compound & space group & functional & highest zone-centre vibration of the computed cell [cm⁻¹] \\
\hline
In$_2$SiGeO$_7$ & P2$_1$ & r²SCAN & 1140 \\